the reaction N2O* → NO* + N* on Mo(110) precovered with 1.1 PhMe per nm², 1.75 nm² cell | RPBE//rev-vdW-DF2 | reverse activation barrier from the separately adsorbed products: 2.31 eV | energy of the transition state relative to the gas-phase reactant: -1.51 eV
reaction Si2H6* → 2 SiH3* on Si-terminated IrSi(011) (axes b < a < c) precovered with 2.5 CH2CHCH2 per nm², lateral cell area: 1.57 nm² | r²SCAN+rVV10//rev-vdW-DF2 (remark: the same calculation in rev-vdW-DF2 missed its lab check on clean surfaces' barriers; the path may rise further; only an estimate, as no saddle converged) | reverse activation barrier from the separately adsorbed products: 3.57 eV
the reaction Al(CH3)3* → Al(CH3)2* + CH3* on Al/Rh-terminated RhAl(110) precovered with 7.9 CH3 per nm², 1.01 nm² cell | r²SCAN+rVV10//rev-vdW-DF2 (remark: the same calculation in rev-vdW-DF2 missed its lab check on clean surfaces' barriers; the barrier may be too high, as the path starts above the reactants' lowest state) | reverse activation barrier from the separately adsorbed products: 0.56 eV | energy of the transition state relative to the gas-phase reactant: 0.46 eV
Al(CH3)2Cl* → Al(CH3)2* + Cl* on Ni-precovered Al/Ni-terminated NiAl(110) (22.4 Ni/nm²), lateral cell area: 0.94 nm² | optB88-vdW//rev-vdW-DF2 (remark: the same calculation in rev-vdW-DF2 missed its lab check on clean surfaces' barriers; an adsorbed state may be short-lived; the surface itself rearranges; the layer rearranges into a lower form than its reference; the layer rearranges into a higher form than its reference, and a lower one may exist) | reverse activation barrier from the separately adsorbed products: 0.37 eV
reaction Si3H8* → SiH3SiH2SiH2* + H* on Si-terminated Mo3Si(110) precovered with 3.0 CO per nm², lateral cell area: 1.35 nm² | r²SCAN+rVV10//rev-vdW-DF2 (remark: the same calculation in rev-vdW-DF2 missed its lab check on clean surfaces' barriers) | reverse activation barrier from the separately adsorbed products: 0.33 eV | energy of the transition state relative to the gas-phase reactant: -2.02 eV | energy of the transition state less that on the clean surface, both relative to the gas: 0.05 eV
the reaction SiH2I2* → SiH2I* + I* on Ni/Si-terminated NiSi(111) precovered with 2.6 PF3 per nm², 1.16 nm² cell | RPBE//rev-vdW-DF2 (remark: the layer rearranges into a higher form than its reference, and a lower one may exist) | reverse activation barrier from the separately adsorbed products: 1.72 eV
H2* dissociation to 2 H* on Cp/Ir(211) at 2.2 Cp/nm², lateral cell area: 1.82 nm² | rev-vdW-DF2 (remark: this method missed its lab check on clean surfaces' barriers; the saddle is mainly another motion than the bond's breaking) | reverse activation barrier from the separately adsorbed products: 1.14 eV
reaction SiH2I2* → SiHI2* + H* on Si-terminated NbSi2(10-12) precovered with 3.9 N(CH3)2 per nm², lateral cell area: 1.53 nm² | r²SCAN+rVV10//rev-vdW-DF2 (remark: the same calculation in rev-vdW-DF2 missed its lab check on clean surfaces' barriers; the surface itself rearranges; a bond is so stretched that an adsorbate may be little more than its pieces; the layer rearranges into a higher form than its reference, and a lower one may exist; an adsorbed state may be short-lived; only an estimate, as no saddle converged) | reverse activation barrier from the separately adsorbed products: 1.12 eV